## amorphous InGaZnO4 of low density (5.53 g/cm³), O atom (bonded to 2 In and 1 Zn at 1.86 to 2.06 Å), defect-free, quenched sample 8
DFT (r2SCAN) results
remark: such values missed their lab check; a learned potential made the glass
quadrupole coupling C_Q of ¹⁷O: 5.30 MHz
field-gradient asymmetry η: 0.35